DFT results

When the aqueous cleavage of the Si-O bond of Si(OSiH3)(CH3)2-OSiH3 (a cluster model of a low-k organosilicate) by HF with H3O⁺ (3 further explicit waters, etchant at 1 mol/L, its parts already together, direct path with no adduct) is calculated with ωB97M-V/SMD//B3LYP-D4 (remark: this method missed its lab check), the gas-phase electronic part of the Gibbs energy barrier at 25 °C is 14.3 kJ/mol, the continuum solvation part of the Gibbs energy barrier at 25 °C is -0.9 kJ/mol, the zero-point part of the Gibbs energy barrier at 25 °C is 7.2 kJ/mol, the thermal enthalpy part of the Gibbs energy barrier at 25 °C is -0.4 kJ/mol and the entropic (-TΔS) part of the Gibbs energy barrier at 25 °C is 57.7 kJ/mol.
We ran r2SCAN+rVV10 on an unsupported (111) nanosheet comprising 2 cationic layers of orthorhombic Pca21-ZrO<sub>2</sub> (1×2 slab, polar c axis, 1 extra O²⁻ on the as-cut positive face and as many missing from the as-cut negative face per 92 Å² cell) (remark: not checked against measurements) and found that its energy of the crystal that it was cut from relative to the bulk monoclinic (P21/c) phase is 34.8 meV per cation.
We ran RPBE ΔSCF on r2SCAN+rVV10 geometries on a surface Ru atom (bonded to H, O and 9 Ru; 1.1 Å below the adsorbate-free surface's top heavy atom; one of 2 alike) beside reacted AlH3(NMe3) (split into C3H11AlN (on O and Ru) and H (on Ru)) on Ru(0001) surface with a 1/4 ML p(2×2) oxygen adlayer in hcp hollow sites (coverage = 0.99/nm2) (remark: its lab check passed, but had no case like this; other products may be lower) and found that its core-level Ru 3d5/2 binding energy (from the Fermi level, calibrated to one measured line) is 279.97 eV and its core-level Ru 3d5/2 binding-energy shift (relative to the substrate's own line) is -0.03 eV.
When a pair made of a B-for-Si substitution and a Sn-for-Si substitution (B<sub>Si</sub>–Sn<sub>Si</sub>) in α-quartz SiO<sub>2</sub> (space group P3<sub>2</sub>21) (charge 0, spin 1/2, about C1 symmetry, nucleus: Si with 4 O at 1.61 to 1.63 Å, 3.86 Å from the atom with the most spin) is calculated with HSE06, the net spin on the atom (in its Voronoi cell) is 0.000 electrons.
When a bilayer of MoSSe (S-Mo-Se from the bottom) on MoSe2 with its upper layer shifted 5/6 of the cell's long diagonal from AbA AcA stacking (sites lettered from the bottom, anions in capitals, strained to a common lattice, AbA BaB is at 1/3) is calculated with r2SCAN+rVV10 (remark: not checked against measurements), the energy relative to AbA BaB stacking is 48.98 meV per unit cell, the interlayer spacing between the facing atomic planes is 3.524 Å and the electrostatic potential step (vacuum above minus below) is 660.9 mV.
When Si(nPr)Cl3 adsorbed on TiN(111), with a full layer of O in the places of the next N, and H on one O in three (not dissociated, surface concentration 1.08E14 cm-2) is calculated with rev-vdW-DF2 (remark: not checked against measurements; an idealized termination), the adsorption energy (negative if bound) is -0.68 eV.
We ran HSE06 on a P-for-O substitution (P<sub>O</sub>) in alpha-TeO<sub>2</sub> (remark: this charge state isn't settled) and found that its distance from the P atom to its nearest neighbour, Te (charge -1) is 2.40 Å and its displacement of the P atom from the lattice site (charge -1) is 0.59 Å.
We ran r2SCAN with semicore states on the 36 In atoms in amorphous In-Zn oxide (In:Zn = 1:1) (defect-free, quenched sample 4) (remark: such values missed their lab check, which had only other elements; a learned potential made the glass) and found that its mean size of the quadrupole coupling C_Q of ¹¹⁵In (over all) is 216 MHz, its mean size of the quadrupole coupling C_Q of ¹¹⁵In (over the 13 bonded to 5 O) is 255 MHz and its mean size of the quadrupole coupling C_Q of ¹¹⁵In (over the 23 bonded to 6 O) is 193 MHz.
When polar orthorhombic (Pca21) Hf0.5Zr0.5O2 with Ba on 3.12% of the cation sites and compensating vacancies on 1.56% of the O sites ((001) film at -2% biaxial strain, one quasi-random Zr16Hf15BaO63 cell) is calculated with r2SCAN+rVV10, the effective coordination number of O is 3.3 and the mean bond length of O is 2.121 Å.
When the etch step (*N)3SiF + HF(g) → (*N)2SiF2 + *NH (HF breaking the Si-N back bond) on amorphous Si3N4 with 4.3 NH2 and 4.3 NH per nm² (at the Si that starts bonded to F at 1.61, N at 1.74, N at 1.74 and N at 1.75 Å, whose 1.75 Å bond breaks, 1.16 nm² cell) is calculated with r2SCAN+rVV10 (remark: its edge-sharing tetrahedra may be unusually reactive; one patch of a glass that a learned potential made; one site of one small amorphous model; the surface is metastable, as it has a lower form), the change in the cell's outward dipole (with the products adsorbed, from the surface before the step) is -0.19 e Å.
We ran B2GP-PLYP-D3(BJ)//ωB97X-D3(BJ) on the gas-phase dissociative ionization e⁻ + Ga(C5Me5)Me2 → GaMe2⁺ + C5Me5 + 2 e⁻ (remark: not checked against measurements) and found that its thermochemical threshold energy at 0 K is 8.74 eV.
We ran r2SCAN+rVV10 on a free-standing (-111) slab of monoclinic (P21/c) Hf<sub>0.5</sub>Zr<sub>0.5</sub>O<sub>2</sub> with 5 cation layers (Hf and Zr ordered on alternate planes, bare 2×1 slab) (remark: not checked against measurements) and found that its mean bond length of O bound to 2 cations (at the surface) is 1.98 Å, its mean Bader charge of O bound to 2 cations (at the surface) is -1.21 e, its mean bond length of O bound to 3 cations (at the surface) is 2.14 Å, its mean Bader charge of O bound to 3 cations (at the surface) is -1.33 e, its mean bond length of O bound to 4 cations (at the surface) is 2.19 Å and its mean Bader charge of O bound to 4 cations (at the surface) is -1.36 e.
When I_Si in the topmost plane of tetragonal MoSi<sub>2</sub>(112) (Si termination) (I does not stay on-site when relaxed) is calculated with rev-vdW-DF2 (remark: this method missed its lab check on pure metals), the substitution energy (I taken from gaseous HI minus ½ H2, Si returned to solid Si) is -0.72 eV and the segregation energy (from the like site 4.4 Å deep, negative if this site is favored) is -4.30 eV.
When the reaction OH(surface) + HF(g) → F(surface) + H2O(g) on Si0.5Ge0.5(100), with OH on each dimer's Si and H on its Ge, on alternate sides of the row, after replacing 2.4 OH per nm² by F (1.23 nm² cell) is calculated with rev-vdW-DF2//r2SCAN+rVV10 (remark: r2SCAN+rVV10 missed its lab check on metals; one random arrangement of the alloy), the mean reaction energy (from zero up to this coverage) is -0.39 eV and the mean reaction energy (from 1.6 per nm² up to this coverage) is -0.39 eV.
We ran harmonic transition-state theory on r2SCAN+rVV10//rev-vdW-DF2 on NH<sub>3</sub>* → NH<sub>2</sub>* + H* on Mo(110) already carrying 1.7 × 10¹⁴ C<sub>6</sub>H<sub>6</sub>/cm² (cell cross-section 1.75 nm^2) (remark: the same calculation in rev-vdW-DF2 missed its lab check on clean surfaces' barriers) and found that its log10 of the forward rate constant in s⁻¹ (200 °C) is 7.0, its log10 of the forward rate constant in s⁻¹ (300 °C) is 7.9, its log10 of the forward rate constant in s⁻¹ (400 °C) is 8.6 and its log10 of the backward rate constant in s⁻¹ (300 °C, per site at unit coverages) is -2.2.
We ran ωB97X-D3(BJ) on gaseous Si(NMe2)(OMe)2⁺ (singlet, cation of: (dimethylamido)dimethoxosilicon) and found that its zero-point energy is 4.667 eV.
When gaseous CN (name: cyano radical) is calculated with ωB97M-V//ωB97X-D3(BJ) (remark: may be wrong, to judge by measurements), the adiabatic electron affinity is 4.18 eV.
When gas-phase elimination of an atomic chlorine anion from GeCl<sub>2</sub>⁻ to leave GeCl is calculated with ωB97M-V//ωB97X-D3(BJ) (remark: not checked against measurements), the dissociation energy at 0 K is 1.90 eV.
When dichlorobis(cyclopentadienyl)hafnium adsorbed on a full inhibitor layer of acetic acid (bound by AcOH + OH* → C2H3O2* + H2O; 6.7 per nm²) on amorphous HfO2 with 6.7 OH per nm² (1.19 nm² cell, gas at 10 Pa) is calculated with transition-state theory on rev-vdW-DF2//r2SCAN+rVV10 (remark: not checked against measurements; one patch of a glass that a learned potential made; with estimated vibrations), the log10 of the equilibrium fractional coverage by the intact molecule, ignoring reactions (250 °C) is -6.7.
We ran r2SCAN+SOC + Boltzmann transport on ThCr2Si2-type YIr<sub>2</sub>Si<sub>2</sub> (remark: the same calculation in r2SCAN missed its lab check) and found that its phonon-limited resistivity at 673 K (along a) is 56.4 μΩ cm, its phonon-limited resistivity at 673 K (along c) is 25.9 μΩ cm and its phonon-limited resistivity at 673 K (averaged over directions) is 40.5 μΩ cm.
We ran HSE06 on Sb-for-Ga substitution in a freestanding monolayer of GaTe (remark: such values missed their lab check) and found that its transition level above valence band (-1/-2) is 2.42 eV, its transition level below conduction band (-1/-2) is -0.25 eV and its transition level relative to the vacuum level (-1/-2) is -3.31 eV.
We ran PBEsol + Landauer transport on the Σ19 (532)[-111] symmetric tilt grain boundary in bcc Ta (remark: the same calculation in r2SCAN missed its lab check; may depend on the cell's size) and found that its specific resistance is 0.622 fΩ m², its mean electron reflection probability is 52.4 % and its Landauer conductance per area is 0.8430 ×10¹⁵ S/m².
We ran PBEsol ΔSCF on HSE06 geometries on a Si atom (bonded to 2 O at 1.65 to 1.66 Å, 1 N at 1.78 Å and 1 Si at 2.43 Å; 1.5 Å from the defect's centre; 2.4 Å into the amorphous SiO2 from the interface at the Si face (0001) of 4H-SiC) at an O vacancy (charge 0; 2.0 Å into the amorphous SiO2 from the interface at the Si face (0001) of 4H-SiC) in a stack of nitrided SiO2 on the polar faces of 4H-SiC (remark: atoms' shifts narrowly missed their lab check; one small model of the interface; the frozen core made Si's shifts 12% too large in test molecules; includes this model's interface dipole) and found that its core-level Si 2p binding-energy shift (relative to the mean line inside the 4H-SiC without the defect) is 1.28 eV, its initial-state part of the Si 2p shift (relative to the mean line inside the 4H-SiC without the defect) is 0.76 eV and its final-state (screening) part of the Si 2p shift (relative to the mean line inside the 4H-SiC without the defect) is 0.52 eV.
When an O atom (bonded to 1 Al at 1.87 Å and 2 Hf at 2.02 to 2.21 Å; 1.7 Å into the monoclinic HfO2(001) from the electrode's outer plane) in a stack of monoclinic HfO<sub>2</sub>(001) film with Ti<sub>3</sub>AlC(001) top and bottom electrodes is calculated with PBEsol ΔSCF on r2SCAN geometries (remark: atoms' shifts narrowly missed their lab check; one small model of the interface; the stack's own moments are left out; the shift's zero is unsure by a few tenths of an eV), the core-level O 1s binding-energy shift (relative to the mean line 3 to 5.5 Å from the metal in the monoclinic HfO2(001)) is -0.66 eV, the initial-state part of the O 1s shift (relative to the mean line 3 to 5.5 Å from the metal in the monoclinic HfO2(001)) is -0.22 eV and the final-state (screening) part of the O 1s shift (relative to the mean line 3 to 5.5 Å from the metal in the monoclinic HfO2(001)) is -0.44 eV.